DFT results

Crystal	Symmetry	System	Functional	Remark	Result
Ba5Ga(110) slab	P4/mmm	film 8.8 angstroms in thickness	hybrid DFT (HSE06)	-	calculated Eg 0.00 eV
InGa4Bi	F-43m	-	DFT (PBEsol)	-	average DOS within approximately ±0.4 eV of the Fermi level 0.465 states/eV per atom
ordered ZnS0.25Se0.75	Cm	neutral vacant Zn site (Va_Zn) (site 2 of 4), 32 atoms per supercell, pure elements as reference	DFT (LDA)	doubtful: it includes the strain energy of another functional's geometry	defect formation enthalpy ΔHf 3.39 eV
Li4NpO5	I4/m	-	hybrid DFT (HSE06)	-	calculated Eg 3.93 eV
LaVNiP2	I-4m2	-	DFT (r2SCAN)	-	average DOS within approximately ±0.4 eV of the Fermi level 0.421 states/eV per atom; DOS spin polarization near EF 29.66 %; maximum spin magnetic moment on a single atom 1.585 μB
MgBeSnPbP4	I-4	-	DFT (PBEsol)	-	vt (polycrystal) 2.698 km/s; ΘD (elastic) 316.8 K
CdHgZn6Te3Se5	Cm	-	DFT (r2SCAN)	-	mh* (harmonic average over directions) 0.297 m₀; ΔH_mix relative to CdHgZn6Te8 (Cm) and CdHgZn6Se8 (Cm) 25.54 meV/atom
Pd2NiF8	C2/m	-	WC	not the ground state; doubtful: it includes the strain energy of another functional's geometry	formation enthalpy -1.38 eV atom⁻¹